{"formula": "CrMnAgF₆", "sg": "#150", "xc": "PBE+U", "formation energy [eV/atom]": -2.58}
{"formula": "zinc-blende Si₀.₅Ge₀.₅", "xc": "PBE", "formation energy [eV/atom]": 0.04}